Calculated properties

formula  symmetry  functional  ΔE(VB1–VB2) [eV]
YTiTaO6  P21/c  DFT-r2SCAN  0.00
Ba₂DyTaO₆  Fm3̄m, no. 225  DFT-r2SCAN  0.00
RbTlCdBr₄  P2₁/m, no. 11  r2SCAN+rVV10  0.00
PmBr₂F  R3m, no. 160  r2SCAN+rVV10  0.14